DFT results

## Ge(111), with one H on each top Ge atom, etch step (*Ge)SiI3 → *GeI + SiI2(g) (SiI2 leaving), 1.25 nm² cell
HSE06-D3(BJ)//r2SCAN+rVV10 results
remark: r2SCAN+rVV10 missed its lab check on desorption
reaction energy for infinitely separated products: 2.08 eV
desorption energy E_des of the volatile product: 0.96 eV

## the reaction Ir(CH2CHCH2)3* → Ir(CH2CHCH2)2* + CH2CHCH2* on Ir(111) precovered with 3.7 CH3C per nm², 1.61 nm² cell
optB88-vdW//rev-vdW-DF2 results
remark: this method puts whole depositions too far uphill
reaction energy with each species adsorbed separately: -2.59 eV

## the reaction Al(CH3CH(CH2)CH3)3Cl* + Ni(tmeda)Cl* → Ni(CH3CH(CH2)CH3)(tmeda)Cl* + Al(CH3CH(CH2)CH3)2Cl* on Al-terminated NiAl(100), tmeda: tetramethylethylenediamine
rev-vdW-DF2 results
remark: this method puts whole depositions too far uphill
reaction energy with each species adsorbed separately: 2.16 eV

## otherwise pristine GaAs(001)-(2×4)β2, reaction C(CH3)3* → H* + CH2C(CH3)2(g) (β-hydride elimination; the group's β H atom goes to the Ga atom that bore the alkyl) at a threefold atom at the trench's edge and the dimer atom that it bears (Ga-C(CH3)3 and bare As), 2.55 nm² simulation cell
HSE06-D3(BJ)//r2SCAN+rVV10 results
remark: not checked against measurements
energy of reaction to the separated products: 1.50 eV
surface reaction energy excluding product desorption: 0.97 eV
energy of desorption of the gaseous product: 0.54 eV